zinc blende GeSi (space group F-43m), Ga–H defect pair (Ga_Si–H_i), an ordered alloy, charge -1, spin 1/2, about Cs symmetry, nucleus: Si with 4 Ge at 2.38 to 2.40 Å, 8.23 Å from the atom with the most spin | DD-PBE0 on HSE06 geometries (remark: this charge is never the stable one; probably depends on the cell's size; the isotropic part lacks core polarization) | isotropic HFCC of ²⁹Si: -17.4 MHz | ²⁹Si dipolar hyperfine coupling T (A∥ = a_iso + 2T): -0.78 MHz
alpha-quartz O2Si (space group P3221), B–Hf defect pair (B_Si–Hf_Si), charge 0, spin 1/2, about C1 symmetry, nucleus: Si with 4 O at 1.61 to 1.63 Å, 3.89 Å from the atom with the most spin | PBEsol on HSE06 geometries (remark: the isotropic part lacks core polarization) | isotropic HFCC of ²⁹Si: 1.30 MHz | ²⁹Si dipolar hyperfine coupling T (A∥ = a_iso + 2T): -0.17 MHz
beta-N4Si3, Hf–vacancy defect pair (Hf_Si–V_N), charge -2, spin 1/2, on the N site with 3 Si at a mean 1.74 Å, about Cs symmetry, nucleus: Si with 4 N at 1.68 to 1.75 Å, 3.03 Å from the atom with the most spin, mean of 2 alike | r²SCAN on HSE06 geometries (remark: the isotropic part lacks core polarization) | isotropic HFCC of ²⁹Si: -9.63 MHz | ²⁹Si dipolar hyperfine coupling T (A∥ = a_iso + 2T): -0.58 MHz
zircon-type O4SiZr, La–vacancy defect pair (La_Zr–V_O), charge +2, spin 1/2, about C1 symmetry, nucleus: Si with 4 O at 1.61 to 1.65 Å, 2.89 Å from the atom with the most spin | DD-PBE0 on HSE06 geometries (remark: the defect's images may have set the spin's place; the isotropic part lacks core polarization) | isotropic HFCC of ²⁹Si: 11.8 MHz | ²⁹Si dipolar hyperfine coupling T (A∥ = a_iso + 2T): -0.53 MHz
diamond cubic Si, Au–Mn defect pair (Au_Si–Mn_i), charge -1, spin 5/2, about C3v symmetry, nucleus: Si with 4 Si at 2.32 to 2.36 Å, 4.82 Å from the atom with the most spin, mean of 3 alike | r²SCAN on HSE06 geometries (remark: sensitive to the k-mesh; the isotropic part lacks core polarization) | isotropic HFCC of ²⁹Si: -13.1 MHz | ²⁹Si dipolar hyperfine coupling T (A∥ = a_iso + 2T): -1.23 MHz
4H-CSi, Be replacing C (Be_C), 4H polytype, charge +3, spin 1/2, on the quasi-cubic site of C, about C1 symmetry, nucleus: Si with 3 C at 1.82 to 1.89 Å and 1 Be at 2.24 Å, 3.4 Å from the atom with the most spin | r²SCAN on HSE06 geometries (remark: the isotropic part lacks core polarization) | isotropic HFCC of ²⁹Si: -125 MHz | ²⁹Si dipolar hyperfine coupling T (A∥ = a_iso + 2T): -25.4 MHz
sinoite (N2OSi2), Mn replacing Si (Mn_Si), charge -2, spin 5/2, about C1 symmetry, nucleus: Si with 3 N at 1.64 to 1.75 Å and 1 O at 1.65 Å, 3.01 Å from the atom with the most spin, mean of 2 alike | DD-PBE0 on HSE06 geometries (remark: the isotropic part lacks core polarization) | isotropic HFCC of ²⁹Si: -2.73 MHz | ²⁹Si dipolar hyperfine coupling T (A∥ = a_iso + 2T): -0.51 MHz
h-BN (space group P63/mmc), Be on B's site next to Si on B's site, at the measured lattice, charge -1, spin 1/2, about C1 symmetry, nucleus: Si with 3 N at 1.66 to 1.70 Å, part of the defect and with the most spin | PBEsol on HSE06 geometries (remark: this charge is never the stable one; the isotropic part lacks core polarization) | isotropic HFCC of ²⁹Si: -642 MHz | ²⁹Si dipolar hyperfine coupling T (A∥ = a_iso + 2T): -53.2 MHz
HfSiO4 (space group I41/amd), La on Hf's site next to a vacancy of O, charge 0, spin 1/2, about Cs symmetry, nucleus: Si with 3 O at 1.61 to 1.62 Å, with the most spin | r²SCAN on HSE06 geometries (remark: this charge is never the stable one; the isotropic part lacks core polarization) | isotropic HFCC of ²⁹Si: -566 MHz | ²⁹Si dipolar hyperfine coupling T (A∥ = a_iso + 2T): -43.6 MHz